Compound & Space group & System & Theory & Remark & Result \\
\hline
gamma-TiH & P4$_2$/mmc & -1.2% equibiaxial strain in (001) & DFT (r2SCAN) & doubtful: the k-mesh, or the interpolation on it, may be too coarse & density of states within about 0.2 eV of the Fermi level 0.479 states/eV per atom \\
YGdO$_3$ & P3m1 & - & PBE0 & doubtful: the step to a band edge, which was taken from another method's bands, may not hold here & calculated band gap 6.53 eV \\
La7Pt3 & P63mc & - & DFT (PBE) & - & density of states within about 0.4 eV of the Fermi level 1.193 states/eV per atom \\
Ag3CuIn8 & C222 & -3% biaxial strain in the (001) plane & DFT (PBE) & - & volume 21.6 Å³ per atom \\
ordered CoNiGe$_{0.5}$Si$_{1.5}$ & Pm & uniaxial [001] strain of -2% & GFN1-xTB (tight binding) & - & volume 12.9 Å³ per atom \\
HfGe$_3$O$_8$ & Cmmm & - & HSE06@PBE & - & calculated smallest direct gap 3.748 eV \\
Pt$_3$ZrSi$_4$ & Pm & - & SevenNet-l3i5 (machine-learned potential) & - & formation energy -0.66 eV per atom \\
Ti$_2$HfSr$_3$O$_9$ & P4/mmm & pressurized to 5 GPa & DFT (PBEsol) & - & lattice constant a 3.946 Å; lattice constant c 11.74 Å; density 6.186 g/cm³; mean distance to the nearest neighbour 2.102 Å; shortest distance from O to its first shell of neighbours 1.901 Å; longest distance from O to its first shell of neighbours 2.056 Å \\